formula	system	method	remark	Hf 4f7/2 core-level shift with respect to Hf bound to 4 Cl atoms in gaseous HfCl4 [eV]	initial-state contribution to the hafnium 4f7/2 chemical shift from hafnium with 4 bonded chlorine neighbours in HfCl4 vapour [eV]	final-state term of ΔBE(Hf 4f7/2) vs. gas-phase HfCl4 (reference Hf bonded to 4 Cl) [eV]
(001)-oriented monoclinic HfO2 after surface hydroxylation (7.6 × 10¹⁴ OH/cm² in bridging sites)	Hf atom (bonded to 4 Cl, and to 3 O of the surface) of intact adsorbed HfCl4, surface concentration Γ = 0.95 nm⁻²	r²SCAN ΔSCF on r²SCAN+rVV10 geometries	not checked against measurements; partly dissociated, with a bond stretched by over 18%; less sure for a transition metal in a compound	-2.30	-1.07	-1.23